First-principles data

MgZrCuRh (space group P-42m, #111) / DFT (PBEsol) / ΔE_f: -0.38 eV/atom
HfSnGe2O8 (space group C2/m) / r2SCAN meta-GGA / ΔE_f: -2.31 eV/atom
Ag5Ge (space group Amm2) / vdW-DF (remark: doubtful: it includes the strain energy of another functional's geometry) / ΔE_f: 0.14 eV/atom
Cu2HgGeTe4 (space group Aem2, #39) / r2SCAN meta-GGA / ΔE_f: -0.10 eV/atom